First-principles data

Calculations on one impact of a neutral 6.8 eV Xe atom on bare Pt(111) (incident at 30° from the normal, on a line that passes 1.53 Å from Pt at the top and 1.72 Å from Pt at the top, slab at 0 K) with r2SCAN molecular dynamics (remark: one trajectory, not a mean) yield a depth of the lowest point of the Xe trajectory below the topmost target atom (negative above it) of -1.71 Å, a minimum projectile–Pt distance along the trajectory of 2.20 Å and a max. recoil energy (target Pt atoms) of 1.44 eV. With HSE06 ΔSCF on r2SCAN+rVV10 geometries, we obtain for a C atom (in C6H10; bonded to 3 H and C; one of 2 alike) of reacted 3-hexyne (turned into C7H13 (with CH3 from the slab, on Si)) on (101)-oriented α-cristobalite SiO2 with surface concentrations of 2.4 × 10¹⁴ OSi(CH3)3/cm² and 2.4 × 10¹⁴ OH/cm² (coverage 0.61 per nm²) (remark: not checked against measurements; one of several forms of this termination; other products may be lower) a core-level C 1s binding-energy shift (relative to C bonded to 3 H and C in gaseous hexyne) of -1.48 eV. With harmonic transition-state theory on rev-vdW-DF2, we obtain for C–O bond scission of adsorbed CO to C* and O* on Mo(111) (remark: this method missed its lab check on barriers) a log10 of the forward rate coefficient in s⁻¹ at 200 °C of 6.4, a log10 of the forward rate coefficient in s⁻¹ at 300 °C of 7.5, a log10 of the forward rate coefficient in s⁻¹ at 400 °C of 8.3, a log10 of the site-normalized backward rate constant in s⁻¹ at unit coverages, 300 °C of -0.1 and a log10 γ at 300 °C, γ = reaction probability per gas-surface collision of 0.0. Calculations on the gas-phase dissociative ionization e⁻ + ZnCl(NMe2) → Zn(NMe2) + Cl⁺ + 2 e⁻ with ωB97M-V//ωB97X-D3(BJ) (remark: not checked against measurements) yield a thermochemical reaction threshold ΔE(0 K) of 17.60 eV. With rev-vdW-DF2, we obtain for Ti(HI)(NH) on N/Ti-terminated TiN(100) (remark: this method missed its lab check) an energy of formation from Ti(s), HI(g), NH3(g) and H2(g) of -0.20 eV. Calculations on breaking of the Si–Ge bond in the SiGe model compound SiH2(GeH3)-GeH3 by HF combined with HCl under aqueous conditions (3 further explicit waters, etchant at 1 mol/L, its parts already together, direct path with no adduct) with PBE0-D3(BJ)/SMD//B3LYP-D4 (remark: this method missed its lab check; ωB97M-V's barriers for Ge and SiGe are far above those from measured etch rates) yield a Gibbs free energy barrier at 25 °C (largest rise from the reactants or any preceding minimum) of 119.9 kJ/mol and a log₁₀(k_TST/s⁻¹) per bond (25 °C, [preassociated etchant] = 1 M) of -8.2. With r2SCAN meta-GGA, we obtain for the point defect C_{B} in zinc-blende BN (charge -1) a B Bader charge (one atom, 2.7 Å from the defect center) of 2.19 e, a B Bader charge (mean of 3 atoms, 3.1 Å from defect centre) of 2.20 e, a N Bader charge (one atom, 3.6 Å from the defect center) of -2.16 e, a B Bader charge (one atom, 4.1 Å from the defect center) of 2.20 e and a B Bader charge (one atom, 4.5 Å from the defect center) of 2.20 e. Calculations on the gas-phase dissociative ionization e⁻ + c-C4H2F4 → C4H2F3⁺ (SMILES F[C]1C=CC1(F)F) + F + 2 e⁻ (parent molecule: 3,3,4,4-tetrafluorocyclobutene) with B2GP-PLYP-D3(BJ)//ωB97X-D3(BJ) (remark: this method's mean absolute error is over its lab check's limit) yield a thermochemical reaction threshold ΔE(0 K) of 12.67 eV. With DFT-LDA, we obtain for a 5-layer stack of WS2 in AbA CaC AbA BaB AbA stacking (sites lettered from the bottom, anions in capitals) (remark: not checked against measurements) a distance between neighboring atomic planes at the interface of layers 1 and 2 from the bottom of 2.938 Å, a distance between neighboring atomic planes at the interface of layers 2 and 3 from the bottom of 2.942 Å, a distance between neighboring atomic planes at the interface of layers 3 and 4 from the bottom of 2.952 Å and a distance between neighboring atomic planes at the interface of layers 4 and 5 from the bottom of 2.949 Å. With RPBE//rev-vdW-DF2, we obtain for the reaction Al(C2H5)3* + Ti(N(CH3)2)2Cl2* → Al(C2H5)3Cl* + Ti(N(CH3)2)2Cl* on Al-terminated γ-TiAl(110) (remark: this method puts whole depositions too far uphill) a ΔE_rxn (species adsorbed separately) of -0.33 eV. With RPBE//rev-vdW-DF2, we obtain for the reaction Ti(CH3)2Cp2* → Ti(cyclo[CCHCHCHCH])(CH3)2(Cp)* + H* on Si-terminated C54-TiSi2(111) precovered with 17.6 Ti per nm² (1.82 nm² cell) (remark: the program warned about an electronic state; the barrier may be too low, as DFT didn't follow the whole path; the clean surface was searched harder than the layer; it binds differently on the clean surface) a ΔΔE_TS (covered − clean, each vs. gas phase) of -2.57 eV. Calculations on gaseous Zn2Cl4 in the saturated vapor over solid ZnCl2 (framework structure, space group P21/c, 12 formula units per primitive cell) with r2SCAN-D4//rev-vdW-DF2 (remark: the same calculation in rev-vdW-DF2 missed its lab check on differences between like compounds; melting and decomposition are ignored) yield a yi at T_sat(1 Torr) of 0.019. Calculations on ScBr adsorbed on Al/Sc-terminated Al3Sc(111) with RPBE//rev-vdW-DF2 (remark: the same calculation in rev-vdW-DF2 missed its lab check) yield an energy of formation from Sc(s), HBr(g) and H2(g) of -2.03 eV. With HSE06 hybrid DFT, we obtain for BaCu2P4 (Fddd) (r2SCAN structure, axes a < b < c) (remark: its Fermi surface is small, so slight doping could change this greatly) a mean Fermi velocity vF of 3.47 ×10⁵ m/s. Calculations on a free pair of neutral zirconium and niobium atoms (lowest electronic state found, relative to the separate atoms) with scalar-relativistic r2SCAN (remark: not checked against measurements) yield an interaction energy at a separation of 0.7 Å of 804.8 eV, an interaction energy at a separation of 0.8 Å of 498.1 eV and an interaction energy at a separation of 0.9 Å of 308.0 eV. With ωB97M-V//ωB97X-D3(BJ), we obtain for the gas-phase dissociation nBu⁺ (rearranged) → CH3CH2CH2CH⁺ (rearranged) + H (parent molecule: butyl radical) (remark: not checked against measurements) an energy of dissociation at 0 K of 3.74 eV. With r2SCAN with semicore states, we obtain for a Zn atom (bonded to 4 O at 1.95 to 2.04 Å) in melt-quenched amorphous InGaZnO4 (quench rate 270 K/ps) (defect-free, quenched sample 1) (remark: such values missed their lab check; a learned potential made the glass) a C_Q (e²qQ/h) of ⁶⁷Zn of 12.2 MHz. With r2SCAN meta-GGA, we obtain for an O atom (bonded to 2 In and 1 Ga at 1.88 to 2.15 Å) in amorphous In-Ga-Zn-O (In:Ga:Zn = 2:1:2) (defect-free, quenched sample 1) (remark: such values missed their lab check; a learned potential made the glass) a ¹⁷O C_Q of 4.06 MHz and a quadrupolar asymmetry parameter ηQ of 0.66. With ωB97M-V//ωB97X-D3(BJ), we obtain for the gas-phase dissociation B(OiPr)3 → B(OiPr)2 + OiPr (remark: not checked against measurements) a bond dissociation energy (BDE) at 0 K of 5.90 eV. Calculations on the gas-phase reaction Rh(C2H4)2(acac) → Rh(C2H4)2 + acac (acac: acetylacetonate) with rev-vdW-DF2//PBE0-D3(BJ) (remark: not checked against measurements) yield an enthalpy change for the reaction at 298 K of 376.9 kJ/mol. Calculations on Ta(CO)2 adsorbed on Si-terminated TaSi2(10-12) with r2SCAN+rVV10//rev-vdW-DF2 (remark: the same calculation in rev-vdW-DF2 missed its lab check) yield an energy of formation from Ta(s), CH4(g), H2O(g) and H2(g) of 3.25 eV. Calculations on H interstitial in amorphous Ga-Zn-O (Ga:Zn = 1:1) (162-atom sample no. 3) with HSE06 + transition-state theory with r2SCAN prefactors (remark: a learned potential made the glass; the activation energy is too high, to judge by measurements; the highest saddle's energy is only estimated) yield a log10 of the defect diffusion coefficient in cm²/s at 100 °C, with the Fermi level at the CBM and trapping at charge -1 of -18.6, a log10 of the defect diffusion coefficient in cm²/s at 200 °C, with the Fermi level at the CBM and trapping at charge -1 of -14.8, a log10 of the defect diffusion coefficient in cm²/s at 300 °C, with the Fermi level at the CBM and trapping at charge -1 of -12.4 and a log10 of the defect diffusion coefficient in cm²/s at 400 °C, with the Fermi level at the CBM and trapping at charge -1 of -10.6. With r2SCAN meta-GGA, we obtain for the point defect Co_{Si} in 3C-SiC (in its lowest form at each charge) (remark: not checked against measurements) a defect relaxation volume for q = 0 of 0.8 Å3, a biaxial strain coefficient of the defect formation energy ((001) plane, tensile positive), lowest value over all orientations, charge state 0 of -25 meV/%, a max. slope of formation energy vs. (001) biaxial tensile strain across orientational variants of the defect, charge 0 of 5 meV/%, a strain derivative of the defect formation energy for uniaxial stress along [110] (tensile strain positive), charge state 0, minimum over defect orientations of -13 meV/% and a strain derivative of the defect formation energy for uniaxial stress along [110] (tensile strain positive), charge state 0, maximum over defect orientations of 2 meV/%. With rev-vdW-DF2, we obtain for SiH3SiH/PtSi(011), Si-terminated, axes b < a < c a minimum Si-Si bond length between adsorbate and surface of 2.46 Å, a minimum adsorbate–surface Si–Pt distance of 2.52 Å, a longest Si-H bond length in the adsorbate of 1.50 Å and a length of the Si–Si bond in the adsorbed state of 2.36 Å.